First-principles data

Ta₃Cr, (110) slab, t ≈ 9 Å, outermost Cr atoms replaced with W; HSE06 hybrid DFT; density of states within about 0.2 eV of the Fermi level: 0.712 states/eV per atom
InGe₆Te₈ (R3̄, no. 148), free-standing 2D crystal, 2 layers thick; HSE06 hybrid DFT; density of states within about 0.2 eV of the Fermi level: 0.428 states/eV per atom
U2N3 (P-3m1); rVV10; density of states within about 0.2 eV of the Fermi level: 0.914 states/eV per atom; spin polarisation near the Fermi level: 96.57 %; largest spin moment on one atom: 1.182 μB
YScPd₂Ga₂ (112̄0) surface (P3̄m1, no. 164), 8.8 Å thick film; WC; density of states within about 0.2 eV of the Fermi level: 0.835 states/eV per atom
AgCu (112̄0) surface (R3̄m, no. 166), 4.1 Å thick film; r2SCAN meta-GGA; density of states within about 0.2 eV of the Fermi level: 0.280 states/eV per atom
WCrB (Immm), (100) surface, 4.6 Å film; r2SCAN meta-GGA; density of states within about 0.2 eV of the Fermi level: 0.973 states/eV per atom
Hf₄NbS₁₀ (C2/m, no. 12), free-standing 2D crystal, 2 layers thick; rVV10; density of states within about 0.2 eV of the Fermi level: 0.341 states/eV per atom
Mg₃Ga (311) surface (Pm3̄m, no. 221), 11.7 Å thick film; r2SCAN meta-GGA; density of states within about 0.2 eV of the Fermi level: 0.385 states/eV per atom